DFT (PBEsol) predicts that a Pb atom occupying an As lattice site (site 2 of 3) in orthorhombic CuPt3Ca2As4 (space group C222) (1 in 12) has a substitution energy of 1.14 eV.